Simulation summary

PdNi (space group R-3m) was studied in DFT-PBE, where its N(E) within ~0.4 eV of EF equals 1.504 states/eV per atom, its spin polarisation near the Fermi level equals -62.88 % and its largest local spin magnetic moment μ_spin equals 0.843 μB.
A (110) film of Al2Cu (about 8 Å thick, with Sn for the outermost Al) was studied in DFT-PBEsol (remark: doubtful), where its N(E) within ~0.2 eV of EF equals 0.316 states/eV per atom.